crystal	system	theory	remark	result
t-HfO₂ (112) slab in vacuum (P42/nmc, 8 cation layers)	indices referred to a 3.6 × 3.6 × 5.2 Å cell, 3 O adsorbed as peroxide per 36 Å² surface cell on each side	r2SCAN+rVV10	not checked against measurements; it may have no barrier to the lower form; only metastable; the k-mesh can miss a band edge	electron affinity from the bulk CBM, averaged over both surfaces 3.52 eV
free-standing Hf₀.₅Zr₀.₅O₂ slab (parent phase: monoclinic P21/c, orientation: (111), cation layers: 5)	alternating planes of hafnium and zirconium, uptake of 4 H₂O per 49 Å² cell on each face	one-shot HSE06 on r2SCAN+rVV10 orbitals and geometries	not checked against measurements; sensitive to the arrangement of H; the k-mesh can miss a band edge	EA (bulk band edge, higher-vacuum-level surface) 1.70 eV; E_vac − E_CBM(bulk) at the face with the lower vacuum level 1.58 eV
a free-standing (110) film of 4 cation layers cut from tetragonal (P42/nmc) ZrO2	indexed on a 3.6 × 3.6 × 5.2 Å cell, in-plane lattice relaxed, with areas as cut, bare, held to its symmetry	r2SCAN+rVV10	not checked against measurements; keeps its phase only while its symmetry is held; the k-mesh can miss a band edge	electron affinity from the bulk CBM, averaged over both surfaces 3.69 eV